crystal  case  functional  remark  common logarithm of the net per-site reaction rate in s⁻¹ at 150 °C, competition from other reactions ignored  common logarithm of the net per-site reaction rate in s⁻¹ at 250 °C, competition from other reactions ignored  common logarithm of the net per-site reaction rate in s⁻¹ at 350 °C, competition from other reactions ignored  common logarithm of the net per-site reaction rate in s⁻¹ at 450 °C, competition from other reactions ignored
SiO₂ (amorphous, 4.1 surface F per nm²)  reaction F* + MoCl5 → Cl* + MoFCl4, cell footprint 1.45 nm², gas pressure set to 10 Pa  transition-state theory on HSE06-D3(BJ)//r²SCAN+rVV10  r2SCAN+rVV10 missed its lab check on sticking probabilities; one patch of a glass that a learned potential made; the slab has a lower form  -7.6  -6.4  -5.6  -4.9